DFT results

Compound  Space group  System  Method  Remark  Result
ordered Zr0.5Ti0.5Te2  P2/m  -  LDA  -  DOS near EF (about ±0.4 eV) 0.446 states/eV per atom
YHfGe  P4/nmm  neutral V_{Y} center, supercell of 24 atoms  HSE06  -  DOS near EF (about ±0.4 eV) 0.591 states/eV per atom
La8As5P  I-4  neutral As vacancy (site 2 of 2), 28-atom cell  HSE06  -  DOS near EF (about ±0.4 eV) 0.777 states/eV per atom
Pd2Ge3  Pnma  -  rVV10  -  DOS near EF (about ±0.4 eV) 0.261 states/eV per atom
EuGa2Al2  I4/mmm  neutral Ga_{Al} center, supercell of 25 atoms  HSE06  -  DOS near EF (about ±0.4 eV) 0.266 states/eV per atom; spin polarisation near the Fermi level 14.33 %; net μ_spin per cell 35.3 Bohr magnetons; maximum spin magnetic moment on a single atom 6.970 Bohr magnetons
Zr5NiSb3  P63/mcm  -  r²SCAN+SOC  -  DOS near EF (about ±0.4 eV) 0.624 states/eV per atom
NbWS2Te2  Cm  -  r²SCAN+D3(BJ)-ATM  -  DOS near EF (about ±0.4 eV) 0.507 states/eV per atom
Au6Cu2Ga  C2/m  neutral V_{Cu} center, supercell of 36 atoms  r²SCAN  -  DOS near EF (about ±0.4 eV) 0.277 states/eV per atom
La5Rh2Au  Fmmm  neutral V_{Rh} center (site 1 of 2), supercell of 32 atoms  r²SCAN+D3(BJ)  -  DOS near EF (about ±0.4 eV) 1.094 states/eV per atom
rhombohedral perovskite LaCuO3  -  S_{O} center, site fraction 1/24  PBEsol  -  DOS near EF (about ±0.4 eV) 0.276 states/eV per atom
orthorhombic Cu2GeSe3  Imm2  Mo substituting for Cu, 25% Mo  r²SCAN+rVV10  -  DOS near EF (about ±0.4 eV) 0.308 states/eV per atom
BaSrCa2Pt  P4/mmm  -  r²SCAN+rVV10  -  DOS near EF (about ±0.4 eV) 0.761 states/eV per atom
A15 Mo3Pt  Pm-3n  -  BLYP  -  DOS near EF (about ±0.4 eV) 1.024 states/eV per atom
La2RuIrP2O2  P-4m2  neutral Ru-on-Ir antisite, 32-atom cell  optB88-vdW  -  DOS near EF (about ±0.4 eV) 0.153 states/eV per atom
Pt7Ni  Fm-3m  Co_{Ni} center, site fraction 1/4  HSE06  doubtful: the cells may be in different spin or electronic states, so their differences needn't come from the stated change  DOS near EF (about ±0.4 eV) 0.613 states/eV per atom; spin polarisation near the Fermi level -30.08 %; net μ_spin per cell 18.19 Bohr magnetons; maximum spin magnetic moment on a single atom 2.511 Bohr magnetons
YScZn6  P4/mmm  -  HSE06  -  DOS near EF (about ±0.4 eV) 0.260 states/eV per atom
SrAu11Cu  P-1  -  LDA  doubtful  DOS near EF (about ±0.4 eV) 0.250 states/eV per atom
Ba2Ag4InSn3  P-4m2  neutral Sn vacancy (5-fold site), 30-atom cell  PBEsol  -  DOS near EF (about ±0.4 eV) 0.526 states/eV per atom
Ca2Pd3Sb4  I4/mmm  neutral V_{Pd} center (site 2 of 3), supercell of 36 atoms  PBEsol  -  DOS near EF (about ±0.4 eV) 0.414 states/eV per atom
IrSn  P-3m1  Be_{Sn} center, site fraction 1/18  HSE06  -  DOS near EF (about ±0.4 eV) 0.290 states/eV per atom
Ag5Al4  I4/mmm  neutral C_{i} center, supercell of 27 atoms  SG4  -  DOS near EF (about ±0.4 eV) 0.326 states/eV per atom
VMn3Se6  R3  -  AM05  not the ground state  DOS near EF (about ±0.4 eV) 0.870 states/eV per atom; spin polarisation near the Fermi level -3.75 %; maximum spin magnetic moment on a single atom 3.059 Bohr magnetons
SrAgAl6  P4/mmm  neutral V_{Ag} center, supercell of 32 atoms  LDA  -  DOS near EF (about ±0.4 eV) 0.306 states/eV per atom
tistarite (Ti2O3)  -  C_{O} center, site fraction 1/24  PBEsol  doubtful: the average over energy may be far from the value at the Fermi level itself, and can even change the other way  DOS near EF (about ±0.4 eV) 0.457 states/eV per atom
In2SnGeTe4  P2/m  Bi_{Te} center (next to 2 Ge, 3 In and 1 Sn), 6.25% Bi doping  mBEEF  -  DOS near EF (about ±0.4 eV) 0.405 states/eV per atom
Hf2NiCu3Ga2  P3m1  neutral V_{Ga} center (next to 6 Cu), supercell of 32 atoms  r²SCAN+rVV10  -  DOS near EF (about ±0.4 eV) 0.451 states/eV per atom
Pd3NiGe4  Pm  neutral Pd_{Ni} center, supercell of 32 atoms  PBEsol  -  DOS near EF (about ±0.4 eV) 0.291 states/eV per atom
4Hc-TaSe2  P63mc  Sn_{Ta} center (site 1 of 2), site fraction 1/12  optB88-vdW  -  DOS near EF (about ±0.4 eV) 0.647 states/eV per atom
YPtZnAl2  I4mm  neutral Al_{Pt} center, supercell of 25 atoms  HSE06  -  DOS near EF (about ±0.4 eV) 0.353 states/eV per atom
V4Cr  R-3m  neutral Vac_{V} center (14-fold site), supercell of 35 atoms  HSE06  -  DOS near EF (about ±0.4 eV) 0.973 states/eV per atom
ZnC  P63/mmc  -  r²SCAN  -  DOS near EF (about ±0.4 eV) 0.137 states/eV per atom
Sc4WRu5  P4/mmm  -  r²SCAN-L  -  DOS near EF (about ±0.4 eV) 0.641 states/eV per atom